[RPBE//rev-vdW-DF2] reaction Ru(CH3CH)Cp(CO)2* → RuCp(CO)2* + CH3CH* on Ru(0001) (remark: the barrier may be too low, as DFT didn't follow the whole path): activation barrier from the adsorbed reactant = 0.04 eV
[HSE06 ΔSCF on r2SCAN geometries] amorphous In-Ga-Zn oxide (In:Ga:Zn = 2:1:2), O atom (of a hydroxyl; neighbours Ga at 2.04 Å (which has 5 O), Ga at 2.07 Å (5 O), Zn at 2.13 Å (5 O); H at 0.974 Å; 0.97 Å from the defect) at interstitial H (charge +1; as a hydroxyl; nearest metals Ga at 2.3 Å, Zn at 2.4 Å, Ga at 2.5 Å, Ga at 2.9 Å and In at 3.3 Å) (remark: a learned potential made the glass; includes a lasting rearrangement of the glass; without the cell's charged background, about 0.2 eV higher per unit of positive charge): core-level O 1s binding-energy shift (relative to its element's mean in the defect-free film) = 1.97 eV
[rev-vdW-DF2] antiparallel bilayer of CdI2-type CaCl2 on InSe midway between AbbA BaC and AbbA CbA stacking, site letters run upward, cations lowercase and anions uppercase, layers constrained to equal in-plane lattice constants (remark: not checked against measurements; sensitive to the choice of valence shells): energy relative to AbbA BaC stacking = 17.57 meV per unit cell, interlayer spacing between the facing atomic planes = 3.191 Å
[LAK on r2SCAN geometries] non-crystalline Ga-Zn oxide of metal composition Ga:Zn = 1:1, O atom (bonded to 1 Ga and 3 Zn at 1.84 to 2.03 Å), quenched sample no. 1, free of defects (remark: such values missed their lab check; a learned potential made the glass): quadrupole coupling C_Q of ¹⁷O = 1.74 MHz
[PBEsol + Boltzmann transport with a constant mean free path] Ti5Si3 (space group P63/mcm), r2SCAN structure (remark: not checked against measurements): transverse orbital magnetoresistance Δρ/ρ (averaged over three axes, with field times mean free path at 100 T nm) = 0.99 %, transverse orbital magnetoresistance Δρ/ρ (averaged over three axes, with field times mean free path at 1000 T nm) = 29 %, longitudinal orbital magnetoresistance Δρ/ρ (averaged over three axes, with field times mean free path at 100 T nm) = 0.33 %, longitudinal orbital magnetoresistance Δρ/ρ (averaged over three axes, with field times mean free path at 1000 T nm) = 7.7 %
[r2SCAN+rVV10] a free-standing (111) film of 4 cation layers cut from monoclinic (P21/c) ZrO2, bare (remark: not checked against measurements): surface energy (mean of both faces) = 1.56 J/m², energy relative to the bulk monoclinic (P21/c) phase = 603.1 meV per cation, magnitude of the difference between its faces' vacuum levels = 0.00 eV
[DFT-HSE06] Al3Zr4 (space group #191) (remark: not checked against measurements): Fermi surface area summed over both spins = 15.8 Å⁻², mean Fermi velocity = 6.61 ×10⁵ m/s, density of states at the Fermi level = 0.323 states/(eV atom)
[r2SCAN+rVV10] anatase TiO2, (100) film at +3% biaxial strain, space group Imma, the ideal anatase cell's axes (remark: not checked against measurements): lattice constant a = 3.683 Å, lattice constant b = 3.888 Å, lattice constant c = 9.814 Å, volume per formula unit = 35.13 Å³
[rev-vdW-DF2] the reaction CCHCHCHCCHC* → CCHCHCHC* + CHC* on Ni(111) (remark: not checked against measurements): reaction energy (each species adsorbed separately) = -0.25 eV
[r2SCAN with semicore states] amorphous In-Ga-Zn oxide (In:Ga:Zn = 4:2:3), O atom (bonded to 1 In and 2 Zn at 1.89 to 2.02 Å), defect-free, quenched sample 1 (remark: such values missed their lab check; a learned potential made the glass): quadrupole coupling C_Q of ¹⁷O = 4.73 MHz
[rev-vdW-DF2//r2SCAN+rVV10] bare W(110), inhibitor layer of 1-hexene (bound by BuCHCH2 → C6H11* + ½ H2), 1.48 nm² cell (remark: r2SCAN+rVV10 missed its lab check on layers' densities and losses): saturation coverage (until sites run out or further molecules gain over 1.9 eV less than the first) = 3.4 molecules per nm²
[RPBE//r2SCAN+rVV10] otherwise hydrogen-terminated Si(001) 2x1 surface with rebonded SB-type steps, reaction C2H2(g) → C2H2* (addition to dangling bonds; one C atom bonds to each site) at two neighbouring rebonded atoms at a step's foot (bare Si and bare Si), A = 4.73 nm² per surface cell (remark: not checked against measurements): reaction energy (from the separated reactants to the product) = -2.85 eV
[rev-vdW-DF2 on r2SCAN+rVV10 geometries] one Fe atom on free-standing graphene with a four-atom hole (one C and its three neighbours) (remark: the same calculation in r2SCAN+rVV10 missed its lab check): binding energy (at its deepest site, against the free atom, positive if bound) = 3.75 eV, energy relative to an adatom on the pristine sheet (at its deepest site) = -3.20 eV
[harmonic transition-state theory on RPBE//rev-vdW-DF2] CH3CHCH* → CH3CHC* + H* on Co(0001): log10 of the forward rate constant in s⁻¹ (200 °C) = 10.6, log10 of the forward rate constant in s⁻¹ (300 °C) = 11.1, log10 of the forward rate constant in s⁻¹ (400 °C) = 11.4, log10 of the backward rate constant in s⁻¹ (300 °C, per site at unit coverages) = 8.2
[PBE0-D3(BJ)/SMD//B3LYP-D4] the aqueous cleavage of the Si-Br bond of SiH(SiH3)2-Br (a cluster model of silicon after a halogen's etch) by OH⁻, 3 further explicit waters, etchant at 1 mol/L, direct path with no adduct (remark: this method missed its lab check): Gibbs energy of the reactant complex relative to the separated reactants (25 °C) = 30.8 kJ/mol, Gibbs energy of the product complex relative to the separated reactants (25 °C) = -86.9 kJ/mol
[HSE06 on r2SCAN geometries] amorphous InGaZnO4, O atom (bonded to 1 In, 2 Ga and 1 Zn; 2.61 Å from the defect) at interstitial H (charge -1; as H on metal; nearest metals Zn at 1.7 Å, In at 1.9 Å, Zn at 2.4 Å, In at 3.1 Å and Ga at 3.5 Å) (remark: such values missed their lab check; a learned potential made the glass; usually not the lowest form at this charge; the sign means little, as η is near 1): quadrupole coupling C_Q of ¹⁷O = -2.50 MHz
[DFT-PBEsol] HgKAs (space group #194), r²SCAN geometry (remark: without dispersion, so weakly bound layers or chains may lie too far apart; its Fermi surface is small, so slight doping could change this greatly; it has a gap, or nearly one, in some functional, so may be no metal): mean Fermi velocity = 4.21 ×10⁵ m/s
[ωB97M-V//ωB97X-D3(BJ)] the gas-phase dissociative ionization e⁻ + IrO2H → IrO2⁺ + H + 2 e⁻ (remark: not checked against measurements): thermochemical threshold energy at 0 K = 14.04 eV
[r2SCAN+rVV10] ZrO2:Gd (Pca2₁, 6.25% cation-site substitution, 1.56% of O sites vacant for charge balance), (001)-oriented film at +2% epitaxial strain, biaxial, one Zr30Gd2O63 special quasirandom structure, uniform switching in which polar layers become spacers and vice versa (remark: not checked against measurements; the path passes a structure below both polar states): switching barrier = 14.9 meV per formula unit
[r2SCAN+rVV10] BCl3 adsorbed on bare Ir(111), coverage 0.98 per nm², intact (remark: at best metastable, as a reacted form is lower in r2SCAN+rVV10): net Bader charge on the adsorbate = -0.25 e, work function change on adsorption = 0.01 eV
[PBEsol ΔSCF on r2SCAN+rVV10 geometries] (101)-oriented α-cristobalite SiO2 with a single-silanol surface concentration of 4.9 × 10¹⁴ cm⁻², N atom (in C12H31AlN3; bonded to 2 C and Al; accepting an H bond from O) of reacted Al(NEt2)3 (turned into C12H31AlN3 (with H from the slab, on O)), θ = 0.61 nm⁻² (remark: its lab check passed, but had no case like this; other products may be lower): core-level N 1s binding energy (from the vacuum level of the adsorbate-free surface, calibrated to one measured line) = 403.64 eV
[r2SCAN-D4//ωB97X-D3(BJ)] gas-phase dissociative electron attachment e⁻ + WO2(NMe2)2 → WO2(NMe2) + NMe2⁻ (remark: not checked against measurements): thermochemical threshold energy at 0 K = 3.31 eV
[TASK on r2SCAN geometries] GaAs (F-43m) with Te on 6.25% of the As sites (1.4×10²¹ cm⁻³), periodic array of neutral dopants, at the undoped r2SCAN lattice, no spin-orbit coupling (remark: not checked against measurements; the sampled k-points may miss some valleys): Fermi level above the conduction band edge = 0.754 eV
[r2SCAN-D4//ωB97X-D3(BJ)] gaseous RuI4, name: ruthenium tetraiodide: electronic energy of the triplet relative to the singlet = 0.28 eV, electronic energy of the quintet relative to the singlet = 0.18 eV
[DD-r2SCAN] monoclinic HfO2 (space group P21/c), P on O's site, on the O site with 3 Hf neighbours at a mean 2.08 Å, net spin 1 μB at charge +6 and 0 μB at charge +5, in a metastable form at charge +5 (remark: it has rearranged away from the named sites; one charge is never the lowest (negative U); an unsure charge correction; such values missed their lab check): vertical emission energy if radiative (electron capture at charge +6) = 2.40 eV
[r2SCAN+rVV10//rev-vdW-DF2] N2H4* → NH2NH* + H* on Rh(111) (remark: the same calculation in rev-vdW-DF2 missed its lab check; the slab's lower magnetic state isn't used): activation barrier from the adsorbed reactant = 0.88 eV, energy of the transition state relative to the gas-phase reactant = -0.88 eV
[r2SCAN-D4//PBE0-D3(BJ)] gas-phase reaction [ZnMe2]2 → 2 ZnMe2 (remark: not checked against measurements; the dimer is a loose pair): dissociation enthalpy at 298 K = 13.5 kJ/mol
[PBEsol ΔSCF on r2SCAN geometries] diamond-cubic germanium (space group #227), substitutional As dopant neighboring a F interstitial, at the measured lattice, charge 0, atom: F with 4 Ge at 2.02 to 2.52 Å, part of the defect (remark: such values missed their lab check, which had only other elements; one k-point can split like atoms by about 0.3 eV): core-level F 1s binding-energy shift (relative to interstitial F at charge -1) = 0.93 eV
[DFT-r2SCAN] niobium disilicide (space group #180), freestanding [10-10]-oriented nanowire, 0.45 nm in diameter,, 9 atoms per unit cell, composition Nb3Si6 (remark: this method missed its lab check on elements' work functions; partly reconstructed from the ideal cut): work function = 4.58 eV
[HSE06-D3(BJ)//r2SCAN+rVV10] amorphous Al2O3 with 7.2 OH per nm², inhibitor layer of butylphosphonic acid (bound by BuPO3H2 + OH* → PC4H10O3* + H2O), 1.11 nm² cell (remark: r2SCAN+rVV10 missed its lab check on layers' densities and losses; one patch of a glass that a learned potential made; the slab has a lower form): saturation coverage (until sites run out or further molecules gain over 1.2 eV less than the first) = 5.4 molecules per nm²
[DFT-r2SCAN] cubic yttrium oxide, Al at the Y position neighboring a H interstitial, charge +1, C1 symmetry, atom: the defect's H, with 1 O and 2 Y as neighbours (remark: the structure may be metastable in r2SCAN): distance H···O (to the nearest acceptor that the O-H faces) = 1.82 Å, distance O···O (to the nearest acceptor that the O-H faces) = 2.78 Å, angle O-H···O (to the nearest acceptor that the O-H faces) = 165 degrees
[DFT-r2SCAN] Ga vacancy with added H near the interface of amorphous SiO2 on amorphous InGaZnO4 (model 2), z = 2.4 Å into amorphous InGaZnO4, with z = 0 at interface 1 (remark: one site in one model; includes a wider rearrangement of the stack; the defect moves or rebonds away from this site; not checked against measurements): binding energy (positive if bound) relative to a free H atom (charge +1 before and after) = 3.98 eV, binding energy (positive if bound) relative to a free H atom (Fermi level at mid-gap of amorphous InGaZnO4) = 4.29 eV